Sc3AsS2 [P-3m1, no. 164] | DFT-r2SCAN | electron-phonon resistivity at 300 K: 29.5 micro-ohm cm